First-principles data

Q: What does PBEsol give for a neutral gallium vacancy in monoclinic GaBiO<sub>3</sub> (No. 14) (40-atom cell)?
A: The total spin magnetic moment of the cell is 1 μB and the largest on-site spin moment is 0.173 μB.

Task: estimate the r2SCAN result for gold on the cobalt site in cubic AlCoMn<sub>2</sub> (No. 216) (1 in 8).
Answer: total spin magnetic moment of the cell 66 μB and largest on-site spin moment 3.794 μB

Q: What does r2SCAN+rVV10 give for a neutral O vacancy (site 2 of 2) in LiFeTi2O6 (R3) (40-atom cell) (remark: not the ground state)?
A: The total spin magnetic moment of the cell is 18 μB and the largest on-site spin moment is 3.907 μB.

Q: What does r2SCAN give for Li substituting for Zr (8-fold site) in Zr3GeO8 (I-42m) (1 in 6)?
A: The total spin magnetic moment of the cell is 3 μB and the largest on-site spin moment is 0.557 μB.

Task: estimate the r2SCAN result for neutral interstitial hydrogen in tetragonal NaCsSe (No. 129) (24-atom cell).
Answer: total spin magnetic moment of the cell 1 μB and largest on-site spin moment 0.339 μB

Task: estimate the PBEsol result for bismuth on the tin site in tetragonal ordered Sn<sub>0.125</sub>Ge<sub>0.25</sub>Si<sub>0.625</sub> (No. 111) (1 in 4) (remark: doubtful: two programs disagree under PBEsol).
Answer: total spin magnetic moment of the cell 0.002 μB

Task: estimate the LDA result for tantalum on the tellurium site (3-fold site) in tetragonal Ga<sub>2</sub>Te<sub>5</sub> (No. 87) (1 in 20) (remark: doubtful).
Answer: total spin magnetic moment of the cell 0.403 μB and largest on-site spin moment 0.156 μB

Q: What does PBEsol give for a neutral nitrogen vacancy in orthorhombic Al<sub>2</sub>NP (No. 31) (32-atom cell) (remark: doubtful: the moment doesn't fit the electron count, so bands are partly filled on this k-mesh)?
A: The total spin magnetic moment of the cell is 0.630 μB and the largest on-site spin moment is 0.039 μB.

Q: What does PBEsol+U give for bromine on the oxygen site (2-fold site) in rhombohedral V<sub>2</sub>Sr<sub>3</sub>O<sub>8</sub> (No. 166) (1 in 16)?
A: The total spin magnetic moment of the cell is 1 μB and the largest on-site spin moment is 1.038 μB.

Task: estimate the optPBE-vdW result for Ir substituting for Co in Ca2CoCuN2 (Pmmm) (1 in 4).
Answer: total spin magnetic moment of the cell 0.049 μB and largest on-site spin moment 1.122 μB

Task: estimate the r2SCAN+rVV10 result for a neutral nickel-on-germanium antisite in rhombohedral In<sub>2</sub>NiGeO<sub>6</sub> (No. 146) (40-atom cell).
Answer: total spin magnetic moment of the cell 8 μB and largest on-site spin moment 1.681 μB

Task: estimate the PBEsol+D3(BJ) result for a neutral zinc vacancy in tetragonal ZnCdMg<sub>2</sub>Te<sub>4</sub> (No. 121) (32-atom cell) (remark: doubtful).
Answer: total spin magnetic moment of the cell 0.262 μB and largest on-site spin moment 0.070 μB

Task: estimate the r2SCAN result for antimony on the silicon site in tetragonal ZrSiO<sub>4</sub> (No. 141) (1 in 6).
Answer: total spin magnetic moment of the cell 1 μB and largest on-site spin moment 0.135 μB

Task: estimate the PBEsol result for a neutral Sb vacancy in RbMgSb (P4/nmm) (48-atom cell) (remark: doubtful).
Answer: total spin magnetic moment of the cell 0.483 μB and largest on-site spin moment 0.023 μB

Q: What does TM give for nitrogen on the oxygen site (site 1 of 2) in monoclinic BaNaBO<sub>3</sub> (No. 12) (1 in 24)?
A: The total spin magnetic moment of the cell is 1.001 μB and the largest on-site spin moment is 0.539 μB.

Task: estimate the HSE06 result for yttrium on the radium site in cubic RaO (No. 225) (1 in 16) (remark: doubtful).
Answer: total spin magnetic moment of the cell 0.000 μB and largest on-site spin moment 0.000 μB

Task: estimate the r2SCAN result for tin on the aluminum site (site 1 of 4) in trigonal Al<sub>4</sub>Cu<sub>5</sub>Ni (No. 156) (8.33% Sn) (remark: doubtful).
Answer: total spin magnetic moment of the cell 1.377 μB

Q: What does r2SCAN+D3(BJ) give for a neutral strontium vacancy in cubic OsSr<sub>2</sub>H<sub>6</sub> (No. 225) (72-atom cell)?
A: The total spin magnetic moment of the cell is 2 μB and the largest on-site spin moment is 0.238 μB.

Q: What does SCAN+rVV10 give for platinum on the lithium site (site 3 of 3) in monoclinic TaLi<sub>3</sub>O<sub>4</sub> (No. 13) (1 in 12)?
A: The total spin magnetic moment of the cell is 1 μB and the largest on-site spin moment is 0.604 μB.

Task: estimate the r2SCAN result for manganese on the titanium site in orthorhombic SnTi<sub>2</sub>PbO<sub>6</sub> (No. 38) (1 in 8).
Answer: total spin magnetic moment of the cell 3 μB and largest on-site spin moment 2.410 μB

Q: What does PBEsol give for a neutral S vacancy (site 5 of 6) in Cd5Zn3S6Te2 (R3m) (48-atom cell) (remark: doubtful)?
A: The total spin magnetic moment of the cell is 0.222 μB and the largest on-site spin moment is 0.016 μB.

Q: What does HSE06+D3(BJ) give for aluminum on the vanadium site in 1T-VS<sub>2</sub> (25% Al)?
A: The total spin magnetic moment of the cell is 2.463 μB and the largest on-site spin moment is 1.146 μB.

Q: What does r2SCAN+D3(BJ)-ATM give for phosphorus on the sulfur site (site 1 of 4) in trigonal TiZr<sub>2</sub>HfS<sub>8</sub> (No. 164) (1 in 24) (remark: doubtful)?
A: The total spin magnetic moment of the cell is 0.125 μB and the largest on-site spin moment is 0.042 μB.

Q: What does r2SCAN give for antimony on the selenium site in chalcopyrite AlAgSe<sub>2</sub> (1 in 16)?
A: The total spin magnetic moment of the cell is 1 μB and the largest on-site spin moment is 0.263 μB.